{"formula": "zinc-blende SiGe", "sg": "F-43m", "case": "(110) surface, 17.7 Å film, hydrogen-capped", "xc": "PBEsol", "distance between the film's outermost nuclei other than H [Å]": 15.62, "shortest distance between two atoms other than H [Å]": 2.382}